{"formula": "NiSnY", "sg": "Pnma", "xc": "DFT-r2SCAN", "vibrational free energy F_vib at T = 50 K [meV atom⁻¹]": 25, "vibrational free energy F_vib at T = 100 K [meV atom⁻¹]": 20, "vibrational free energy F_vib at T = 200 K [meV atom⁻¹]": -2, "vibrational free energy F_vib at T = 298 K [meV atom⁻¹]": -35, "vibrational free energy F_vib at T = 600 K [meV atom⁻¹]": -182, "vibrational free energy F_vib at T = 1000 K [meV atom⁻¹]": -436}
{"formula": "K3Rh(C2O4)2Cl2·4H2O", "sg": "C2/m", "xc": "DFT-r2SCAN", "vibrational free energy F_vib at T = 50 K [meV atom⁻¹]": 145, "vibrational free energy F_vib at T = 100 K [meV atom⁻¹]": 143, "vibrational free energy F_vib at T = 200 K [meV atom⁻¹]": 132, "vibrational free energy F_vib at T = 298 K [meV atom⁻¹]": 115, "vibrational free energy F_vib at T = 600 K [meV atom⁻¹]": 33, "vibrational free energy F_vib at T = 1000 K [meV atom⁻¹]": -122}
{"formula": "Se4Sn5", "sg": "P21/c", "xc": "r2SCAN+rVV10", "vibrational free energy F_vib at T = 50 K [meV atom⁻¹]": 18, "vibrational free energy F_vib at T = 100 K [meV atom⁻¹]": 10, "vibrational free energy F_vib at T = 200 K [meV atom⁻¹]": -21, "vibrational free energy F_vib at T = 298 K [meV atom⁻¹]": -64, "vibrational free energy F_vib at T = 600 K [meV atom⁻¹]": -238, "vibrational free energy F_vib at T = 1000 K [meV atom⁻¹]": -529}
{"formula": "NiO3Sn", "sg": "R-3", "xc": "r2SCAN+U", "vibrational free energy F_vib at T = 50 K [meV atom⁻¹]": 67, "vibrational free energy F_vib at T = 100 K [meV atom⁻¹]": 66, "vibrational free energy F_vib at T = 200 K [meV atom⁻¹]": 58, "vibrational free energy F_vib at T = 298 K [meV atom⁻¹]": 43, "vibrational free energy F_vib at T = 600 K [meV atom⁻¹]": -38, "vibrational free energy F_vib at T = 1000 K [meV atom⁻¹]": -202}
{"formula": "F6Fe2Zn", "sg": "P42/mnm", "xc": "r2SCAN+U", "vibrational free energy F_vib at T = 50 K [meV atom⁻¹]": 48, "vibrational free energy F_vib at T = 100 K [meV atom⁻¹]": 46, "vibrational free energy F_vib at T = 200 K [meV atom⁻¹]": 34, "vibrational free energy F_vib at T = 298 K [meV atom⁻¹]": 13, "vibrational free energy F_vib at T = 600 K [meV atom⁻¹]": -92, "vibrational free energy F_vib at T = 1000 K [meV atom⁻¹]": -289}
{"formula": "LaO3Tm", "sg": "Pnma", "xc": "DFT-r2SCAN", "vibrational free energy F_vib at T = 50 K [meV atom⁻¹]": 51, "vibrational free energy F_vib at T = 100 K [meV atom⁻¹]": 48, "vibrational free energy F_vib at T = 200 K [meV atom⁻¹]": 35, "vibrational free energy F_vib at T = 298 K [meV atom⁻¹]": 13, "vibrational free energy F_vib at T = 600 K [meV atom⁻¹]": -93, "vibrational free energy F_vib at T = 1000 K [meV atom⁻¹]": -291}
{"formula": "F8SiZn2", "sg": "C2/m", "xc": "DFT-r2SCAN", "vibrational free energy F_vib at T = 50 K [meV atom⁻¹]": 63, "vibrational free energy F_vib at T = 100 K [meV atom⁻¹]": 61, "vibrational free energy F_vib at T = 200 K [meV atom⁻¹]": 51, "vibrational free energy F_vib at T = 298 K [meV atom⁻¹]": 33, "vibrational free energy F_vib at T = 600 K [meV atom⁻¹]": -57, "vibrational free energy F_vib at T = 1000 K [meV atom⁻¹]": -234}
{"formula": "monoclinic Cu2SiS3", "sg": "Cc", "xc": "DFT-r2SCAN", "vibrational free energy F_vib at T = 50 K [meV atom⁻¹]": 45, "vibrational free energy F_vib at T = 100 K [meV atom⁻¹]": 42, "vibrational free energy F_vib at T = 200 K [meV atom⁻¹]": 27, "vibrational free energy F_vib at T = 298 K [meV atom⁻¹]": 2, "vibrational free energy F_vib at T = 600 K [meV atom⁻¹]": -112, "vibrational free energy F_vib at T = 1000 K [meV atom⁻¹]": -323}
{"formula": "Lu2O5Zr", "sg": "Cmcm", "xc": "DFT-r2SCAN", "vibrational free energy F_vib at T = 50 K [meV atom⁻¹]": 61, "vibrational free energy F_vib at T = 100 K [meV atom⁻¹]": 60, "vibrational free energy F_vib at T = 200 K [meV atom⁻¹]": 49, "vibrational free energy F_vib at T = 298 K [meV atom⁻¹]": 31, "vibrational free energy F_vib at T = 600 K [meV atom⁻¹]": -61, "vibrational free energy F_vib at T = 1000 K [meV atom⁻¹]": -240}
{"formula": "Y3Ni4B4C3", "sg": "I4/mmm", "xc": "DFT-r2SCAN", "vibrational free energy F_vib at T = 50 K [meV atom⁻¹]": 70, "vibrational free energy F_vib at T = 100 K [meV atom⁻¹]": 68, "vibrational free energy F_vib at T = 200 K [meV atom⁻¹]": 60, "vibrational free energy F_vib at T = 298 K [meV atom⁻¹]": 44, "vibrational free energy F_vib at T = 600 K [meV atom⁻¹]": -40, "vibrational free energy F_vib at T = 1000 K [meV atom⁻¹]": -207}
{"formula": "AgHgIS", "sg": "Pmma", "xc": "r2SCAN+rVV10", "vibrational free energy F_vib at T = 50 K [meV atom⁻¹]": 18, "vibrational free energy F_vib at T = 100 K [meV atom⁻¹]": 8, "vibrational free energy F_vib at T = 200 K [meV atom⁻¹]": -27, "vibrational free energy F_vib at T = 298 K [meV atom⁻¹]": -73, "vibrational free energy F_vib at T = 600 K [meV atom⁻¹]": -259, "vibrational free energy F_vib at T = 1000 K [meV atom⁻¹]": -564}
{"formula": "MgRuSn4", "sg": "I4/mcm", "xc": "DFT-r2SCAN", "vibrational free energy F_vib at T = 50 K [meV atom⁻¹]": 25, "vibrational free energy F_vib at T = 100 K [meV atom⁻¹]": 21, "vibrational free energy F_vib at T = 200 K [meV atom⁻¹]": -2, "vibrational free energy F_vib at T = 298 K [meV atom⁻¹]": -35, "vibrational free energy F_vib at T = 600 K [meV atom⁻¹]": -182, "vibrational free energy F_vib at T = 1000 K [meV atom⁻¹]": -437}
{"formula": "Li2NbO4Ta", "sg": "P-6m2", "xc": "DFT-r2SCAN", "vibrational free energy F_vib at T = 50 K [meV atom⁻¹]": 71, "vibrational free energy F_vib at T = 100 K [meV atom⁻¹]": 71, "vibrational free energy F_vib at T = 200 K [meV atom⁻¹]": 65, "vibrational free energy F_vib at T = 298 K [meV atom⁻¹]": 53, "vibrational free energy F_vib at T = 600 K [meV atom⁻¹]": -19, "vibrational free energy F_vib at T = 1000 K [meV atom⁻¹]": -171}
{"formula": "CdMg5S6", "sg": "C2/m", "xc": "DFT-r2SCAN", "vibrational free energy F_vib at T = 50 K [meV atom⁻¹]": 39, "vibrational free energy F_vib at T = 100 K [meV atom⁻¹]": 37, "vibrational free energy F_vib at T = 200 K [meV atom⁻¹]": 23, "vibrational free energy F_vib at T = 298 K [meV atom⁻¹]": 0.0, "vibrational free energy F_vib at T = 600 K [meV atom⁻¹]": -114, "vibrational free energy F_vib at T = 1000 K [meV atom⁻¹]": -325}
{"formula": "Ba2Hf3S8", "sg": "C2/m", "xc": "r2SCAN+rVV10", "vibrational free energy F_vib at T = 50 K [meV atom⁻¹]": 34, "vibrational free energy F_vib at T = 100 K [meV atom⁻¹]": 29, "vibrational free energy F_vib at T = 200 K [meV atom⁻¹]": 10, "vibrational free energy F_vib at T = 298 K [meV atom⁻¹]": -20, "vibrational free energy F_vib at T = 600 K [meV atom⁻¹]": -153, "vibrational free energy F_vib at T = 1000 K [meV atom⁻¹]": -389}
{"formula": "C8H8CoN4O2S2", "sg": "P21/c", "xc": "r2SCAN+rVV10", "vibrational free energy F_vib at T = 50 K [meV atom⁻¹]": 179, "vibrational free energy F_vib at T = 100 K [meV atom⁻¹]": 178, "vibrational free energy F_vib at T = 200 K [meV atom⁻¹]": 171, "vibrational free energy F_vib at T = 298 K [meV atom⁻¹]": 159, "vibrational free energy F_vib at T = 600 K [meV atom⁻¹]": 101, "vibrational free energy F_vib at T = 1000 K [meV atom⁻¹]": -17}
{"formula": "CuS7SnTb3", "sg": "P63", "xc": "DFT-r2SCAN", "vibrational free energy F_vib at T = 50 K [meV atom⁻¹]": 35, "vibrational free energy F_vib at T = 100 K [meV atom⁻¹]": 31, "vibrational free energy F_vib at T = 200 K [meV atom⁻¹]": 12, "vibrational free energy F_vib at T = 298 K [meV atom⁻¹]": -17, "vibrational free energy F_vib at T = 600 K [meV atom⁻¹]": -147, "vibrational free energy F_vib at T = 1000 K [meV atom⁻¹]": -380}
{"formula": "SrSnV2O8", "sg": "C2/c", "xc": "DFT-r2SCAN", "vibrational free energy F_vib at T = 50 K [meV atom⁻¹]": 73, "vibrational free energy F_vib at T = 100 K [meV atom⁻¹]": 71, "vibrational free energy F_vib at T = 200 K [meV atom⁻¹]": 60, "vibrational free energy F_vib at T = 298 K [meV atom⁻¹]": 43, "vibrational free energy F_vib at T = 600 K [meV atom⁻¹]": -45, "vibrational free energy F_vib at T = 1000 K [meV atom⁻¹]": -217}
{"formula": "MnO8SbTi2", "sg": "Cmmm", "xc": "r2SCAN+U", "vibrational free energy F_vib at T = 50 K [meV atom⁻¹]": 73, "vibrational free energy F_vib at T = 100 K [meV atom⁻¹]": 72, "vibrational free energy F_vib at T = 200 K [meV atom⁻¹]": 66, "vibrational free energy F_vib at T = 298 K [meV atom⁻¹]": 53, "vibrational free energy F_vib at T = 600 K [meV atom⁻¹]": -23, "vibrational free energy F_vib at T = 1000 K [meV atom⁻¹]": -178}
{"formula": "LaNi2Si2", "sg": "I4/mmm", "xc": "DFT-r2SCAN", "vibrational free energy F_vib at T = 50 K [meV atom⁻¹]": 37, "vibrational free energy F_vib at T = 100 K [meV atom⁻¹]": 34, "vibrational free energy F_vib at T = 200 K [meV atom⁻¹]": 17, "vibrational free energy F_vib at T = 298 K [meV atom⁻¹]": -9, "vibrational free energy F_vib at T = 600 K [meV atom⁻¹]": -132, "vibrational free energy F_vib at T = 1000 K [meV atom⁻¹]": -354}
{"formula": "C4N4PtTl2", "sg": "P21/c", "xc": "DFT-r2SCAN", "vibrational free energy F_vib at T = 50 K [meV atom⁻¹]": 85, "vibrational free energy F_vib at T = 100 K [meV atom⁻¹]": 80, "vibrational free energy F_vib at T = 200 K [meV atom⁻¹]": 60, "vibrational free energy F_vib at T = 298 K [meV atom⁻¹]": 32, "vibrational free energy F_vib at T = 600 K [meV atom⁻¹]": -89, "vibrational free energy F_vib at T = 1000 K [meV atom⁻¹]": -302}
{"formula": "Be2SeTe", "sg": "I-42d", "xc": "DFT-r2SCAN", "vibrational free energy F_vib at T = 50 K [meV atom⁻¹]": 55, "vibrational free energy F_vib at T = 100 K [meV atom⁻¹]": 53, "vibrational free energy F_vib at T = 200 K [meV atom⁻¹]": 41, "vibrational free energy F_vib at T = 298 K [meV atom⁻¹]": 20, "vibrational free energy F_vib at T = 600 K [meV atom⁻¹]": -81, "vibrational free energy F_vib at T = 1000 K [meV atom⁻¹]": -273}
{"formula": "Gd3InN", "sg": "Pm-3m", "xc": "DFT-r2SCAN", "vibrational free energy F_vib at T = 50 K [meV atom⁻¹]": 27, "vibrational free energy F_vib at T = 100 K [meV atom⁻¹]": 21, "vibrational free energy F_vib at T = 200 K [meV atom⁻¹]": -3, "vibrational free energy F_vib at T = 298 K [meV atom⁻¹]": -39, "vibrational free energy F_vib at T = 600 K [meV atom⁻¹]": -190, "vibrational free energy F_vib at T = 1000 K [meV atom⁻¹]": -450}
{"formula": "Te3Y2", "sg": "Fddd", "xc": "r2SCAN+rVV10", "vibrational free energy F_vib at T = 50 K [meV atom⁻¹]": 20, "vibrational free energy F_vib at T = 100 K [meV atom⁻¹]": 13, "vibrational free energy F_vib at T = 200 K [meV atom⁻¹]": -14, "vibrational free energy F_vib at T = 298 K [meV atom⁻¹]": -53, "vibrational free energy F_vib at T = 600 K [meV atom⁻¹]": -217, "vibrational free energy F_vib at T = 1000 K [meV atom⁻¹]": -495}